crystal & case & theory & remark & result \\
\hline
amorphous SiO$_{2}$ surface at a coverage of 4.1 OH per nm² & C atom (in a molecule with no bond to the surface; bonded to H and 2 C) of intact adsorbed acetylacetone (enol), surface concentration Γ = 0.69 nm⁻² & r2SCAN+rVV10 & one small patch, and a learned potential made the glass; the surface is metastable, as it has a lower form & interatomic distance between bonded C and H atoms 1.08 Å; shortest C-C bond distance 1.38 Å; largest bond length d(C–C) 1.42 Å; height relative to the topmost heavy atom of the surface before adsorption -0.3 Å \\
pristine α-Al$_{2}$O$_{3}$(0001) & C atom (bonded to 2 H, C and S) of intact adsorbed EtSH, surface concentration Γ = 0.73 nm⁻² & r2SCAN+rVV10 & - & interatomic distance between bonded C and H atoms 1.09 Å; bond length d(C-C) 1.52 Å; interatomic distance between bonded C and S atoms 1.84 Å; height relative to the topmost heavy atom of the surface before adsorption 2.8 Å \\
hydroxylated monoclinic HfO$_{2}$($\bar{1}$11) surface (2.3 terminal OH/nm², 2.3 bridging OH/nm²) & C atom (in C9H17HfN2O3; bonded to 3 H and N; one of 3 alike) of the adsorbed product of the step O-Hf(C5H5)(NMe2)2* + O3 → O-Hf(C5H5)(NMe2)(NMeCH2-OOOH)* (earlier: HfCp(NMe2)3 binds at O-H and loses NMe2 as HNMe2), surface concentration Γ = 0.76 nm⁻² & r2SCAN+rVV10 & the product may have lower forms & interatomic distance between bonded C and H atoms 1.09 Å; interatomic distance between bonded C and N atoms 1.47 Å; height relative to the topmost heavy atom of the surface before adsorption 1.2 Å \\
uncovered (110) face of molybdenum & C atom (in C12H11Mo; bonded to H and 2 C, and to 2 Mo of the surface) of reacted Mo(C6H6)2 (split into C12H11Mo (on Mo) and H (on Mo)), surface concentration Γ = 0.89 nm⁻² & r2SCAN+rVV10 & other products may be lower & interatomic distance between bonded C and H atoms 1.14 Å; shortest C-C bond distance 1.44 Å; largest bond length d(C–C) 1.47 Å; length of the shortest bond from carbon to surface molybdenum 2.17 Å; maximum C–Mo bond distance to the substrate 2.36 Å; height relative to the topmost heavy atom of the surface before adsorption 1.8 Å \\
clean Si(100)-p(2×2) with buckled dimers & C atom (in CH3; bonded to 3 H, and to Si of the surface) of reacted Pt(MeCp)Me3 (split into C8H13Pt (on Si) and CH3 (on Si)), surface concentration Γ = 0.85 nm⁻² & r2SCAN+rVV10 & other products may be lower & interatomic distance between bonded C and H atoms 1.09 Å; r(C_ads–Si_surf) 1.90 Å; height relative to the topmost heavy atom of the surface before adsorption 1.4 Å \\
bare Ru(0001) & C atom (in C2H6N; bonded to 3 H and N; one of 4 alike) of the adsorbed product of the step Ti(NMe2)3* → Ti(NMe2)2* + NMe2* (earlier: Ti(NMe2)4 dissociates at its bond to NMe2), coverage 0.99 per nm² & r2SCAN+rVV10 & the product may have lower forms & interatomic distance between bonded C and H atoms 1.10 Å; interatomic distance between bonded C and N atoms 1.46 Å; height relative to the topmost heavy atom of the surface before adsorption 2.7 Å \\
a-Si$_{3}$N$_{4}$ surface at coverages of 4.3 nm⁻² for NH$_{2}$ and 4.3 nm⁻² for NH & C atom (in C2H4O; bonded to 3 H and C) of reacted MeCHO (inserted into a surface Si-N bond), surface concentration Γ = 0.86 nm⁻² & r2SCAN+rVV10 & one small patch, and a learned potential made the glass; the surface is metastable, as it has a lower form; other products may be lower & interatomic distance between bonded C and H atoms 1.09 Å; bond length d(C-C) 1.51 Å; height relative to the topmost heavy atom of the surface before adsorption 1.6 Å \\
uncovered (110) face of tungsten & C atom (in C6H5S; bonded to H and 2 C, and to 2 W of the surface) of reacted PhSH (split into C6H5S (on W) and H (on W)), surface concentration Γ = 0.88 nm⁻² & r2SCAN+rVV10 & other products may be lower & interatomic distance between bonded C and H atoms 1.11 Å; bond length d(C-C) 1.47 Å; length of the shortest bond from carbon to surface tungsten 2.48 Å; maximum C–W bond distance to the substrate 2.58 Å; height relative to the topmost heavy atom of the surface before adsorption 2.0 Å \\